Simulation summary

At the r2SCAN level, diffusion of interstitial He in Ti2AlC [P63/mmc] (at the highest saddle for diffusion in three dimensions, He next to 2 Ti and 2 C) shows a d_min(He-Ti) of 1.64 Å, a d_min(He-C) of 1.76 Å, a d(He–nearest ideal Ti site) of 1.45 Å and a He hop length of 6.86 Å. At the r2SCAN+rVV10 level, an F atom (in F4Mo; bonded to Mo, and to Si of the surface) of reacted MoF6 (split into F3Mo (on N) and 3 × F (on Si)) on bare β-Si3N4(0001) (coverage 0.67 per nm²) (remark: the surface is metastable, as it has a lower form; other products may be lower) shows a F–Mo bond length of 2.33 Å, a F–Si bond length to the surface of 1.67 Å and a height z (z = 0 at the top heavy atom of the adsorbate-free surface) of 1.0 Å. According to HSE06 on r2SCAN+rVV10 geometries, rock salt GaN with Ca on 33.3% of the cation sites and Nb on 16.7% of the cation sites (stress-free, one quasi-random Ga24Ca16Nb8N48 cell) (remark: the same calculation in r2SCAN+rVV10 missed its lab check) has an E − E_wz of 163.0 meV per formula unit. At the r2SCAN level, an O atom (bonded to 2 In, 1 Ga and 1 Zn; 3.52 Å from the defect) at interstitial H (charge +1; as a hydroxyl; nearest metals In at 2.5 Å, Zn at 2.5 Å, Zn at 2.8 Å, In at 2.9 Å and In at 3.0 Å) in amorphous In-Ga-Zn oxide (In:Ga:Zn = 3:2:1) (remark: not checked against measurements; a learned potential made the glass; without the cell's charged background, about 0.2 eV higher per unit of positive charge; with the core hole its sign may differ) shows an O 1s binding energy shift without final-state effects, relative to the O average in the defect-free film of 0.37 eV and an O 1s BE shift (initial state only, same atom, defective minus pristine) of -0.01 eV. At the harmonic transition-state theory on optB88-vdW//rev-vdW-DF2 level, the reaction AlH3(N(CH3)3)* → AlH2(N(CH3)3)* + H* on Al/Ni-terminated NiAl(110) precovered with 2.1 PF3 per nm² (0.94 nm² cell) (remark: the same calculation in rev-vdW-DF2 missed its lab check on clean surfaces' barriers; may be too fast, as any rise to the separated fragments isn't counted) shows a log₁₀ of the forward rate constant k_f (s⁻¹) at 200 °C of 11.6, a log₁₀ of the forward rate constant k_f (s⁻¹) at 300 °C of 11.8, a log₁₀ of the forward rate constant k_f (s⁻¹) at 400 °C of 11.9 and a log10 of the reactive sticking coefficient at 300 °C, neglecting site blocking by the layer of 0.0. At the PBEsol level, zinc blende AlN with Be on 12.5% of the cation sites and Ti on 12.5% of the cation sites (stress-free, one quasi-random Al36Be6Ti6N48 cell) (remark: not checked against measurements) shows an a of 4.358 Å. According to r2SCAN molecular dynamics, one impact of a neutral 35 eV Ar atom on clean Si(100)-p(2×2) (buckled dimers) + 10.2 Cl/nm² (incident along the normal, aimed at a point 0.1 Å from the highest Si atom, on a line that passes 1.85 Å from Cl 1.0 Å above the top and 0.10 Å from Si at the top, slab at 0 K, depths below the host's highest atom, negative above it) (remark: one trajectory, not a mean) has a projectile depth position (t = 43.4 fs) of -1.22 Å, a projectile depth position (t = 75.1 fs) of -1.77 Å, a projectile depth position (t = 102.1 fs) of -2.33 Å and a projectile depth position (t = 129.1 fs) of -2.91 Å. At the r2SCAN level, C substituting for Al adjacent to Y substituting for Al in sapphire (aluminum(III) oxide) (charge +2, C1 symmetry, atom: the defect's C, with 3 O as neighbours) shows an on-site force constant along the stiffest axis (all other atoms fixed) of 69.9 eV/Å², an on-site IFC (intermediate axis, other atoms fixed) of 67.2 eV/Å² and a self-force constant along the softest principal axis with the rest of the lattice frozen of 23.3 eV/Å². According to r2SCAN ΔSCF on r2SCAN+rVV10 geometries, a C atom (bonded to 2 H, N and C; one of 2 alike) of intact adsorbed HNEt2 on Ru(0001), with a quarter layer of O in hcp hollows (2×2) (coverage 0.99 per nm²) (remark: its lab check passed, but had no case like this) has a C 1s core-level binding energy relative to E_F (calibrated against one experimental peak) of 285.42 eV. At the LDA + Landauer transport level, the Mn-decorated Σ13(510)/[001] STGB in bcc-Mo (substituting for Mo, 1.32 solute atoms per nm²) (remark: the same calculation in r2SCAN missed its lab check on pure metals' clean boundaries; the functionals differ widely on the added resistance; what a magnetic solute adds depends strongly on the functional; the functionals differ on the solute's moment; may not be converged; its magnetic state is unsure) shows an impurity-induced excess boundary resistance (resistance × area) of 0.004 fΩ m², an area-specific resistance of 0.554 fΩ m², a mean electron reflection probability of 41.6 % and a conductance per area from the Landauer formula of 0.7507 ×10¹⁵ S/m². According to HSE06-D3(BJ)//r2SCAN+rVV10 with a ωB97M-V cluster correction, the etch step (*O)2SiF2 + HF(g) + NH3(g) → (*O)SiF3 + *OH + NH3(g) (HF breaking the Si-O back bond, with NH3 as the proton's relay; once the site has reacted with 2 HF) on α-quartz SiO2(0001) with a bare, siloxane-reconstructed surface (1.44 nm² cell) (remark: r2SCAN+rVV10 missed its lab check on barriers; a barrierless path may exist; a higher saddle may lie on the way; the saddle covers only a later part of the step; the saddle covers only part of the step) has a reverse barrier from the adsorbed products of 0.08 eV. At the r2SCAN+rVV10 level, the reaction O-AlMe2* + H2O → O-AlMe(OH)* + CH4 (co-reactant's ligand exchange; following O-H* + AlMe3 → O-AlMe2* + CH4; the grafted Al is bonded to one O and one OH of the surface) on hydroxylated m-HfO2(-111) (2.3 terminal OH nm⁻², 2.3 bridging OH nm⁻²) (1.31 nm² cell) shows an E_HOMO − E_vac of the slab after the reaction step with any gaseous product removed of -6.84 eV, a slab ε_LUMO referenced to the vacuum level (after the step, any evolved gas removed) of -2.01 eV and a change in slab dipole per cell along the outward normal from before to after the step, once any volatile product has left of 0.14 e Å.